AlSi₃C₃N (P3m1)
functional: r2SCAN, from the elastic constants
longitudinal sound speed of a polycrystal: 11.90 km/s
shear sound speed of a polycrystal: 7.40 km/s
Debye temperature from the elastic constants: 1109 K

Mg₂Fe₅Cu₂CdAl₆ (P4/mmm)
functional: r2SCAN+rVV10, from the elastic constants
longitudinal sound speed of a polycrystal: 5.52 km/s
shear sound speed of a polycrystal: 3.25 km/s
Debye temperature from the elastic constants: 441 K